Simulation summary

| Crystal | Space group | Case | Method | Result |
|---|---|---|---|---|
| Mo2WIn3O12 | C2/m | - | r²SCAN | magnetic moment per atom 0.06 μB/atom |
| MnZnGa₄O₈ | F-43m | - | r²SCAN | lattice parameter along the a axis 8.404 Å; density ρ 5.899 g/cm³; mean distance to the closest neighbouring atom 1.993 Å; distance from zinc to the closest atom in its first coordination shell 1.991 Å; maximum first-shell bond length around zinc 1.991 Å |
| Al₅WCo₄ | P4/mmm | - | DFT-LDA | N(E) within ~0.2 eV of E_F 0.624 states/eV per atom |
| Ti₂PtSiGe | I4/m | - | PET-OMat-S (machine-learned potential) | formation energy -0.76 eV atom⁻¹ |
| Sc2Se3 | Fddd | - | SG4 | volume 23.1 A^3/atom |
| TiSeS₄ | P2/m | under biaxial strain of -1.2% in the (100) plane | rev-vdW-DF2 | volume 19.8 A^3/atom |
| TiZnIn | P6₃/mmc | - | HSE | N(E) within ~0.2 eV of E_F 0.253 states/eV per atom; G_VRH 61.09 GPa; polycrystalline Young's modulus (Hill) 153.3 GPa; C11 186.3 GPa; C12 90.71 GPa; C13 46.00 GPa |
| Ta₄V | I4/m | - | r²SCAN | density ρ 14.94 g/cm³; mean distance to the closest neighbouring atom 2.753 Å; lattice parameter along the a axis 7.279 Å; unit-cell parameter c 3.250 Å; average V-site bond length (8 nearest neighbors) 2.753 Å |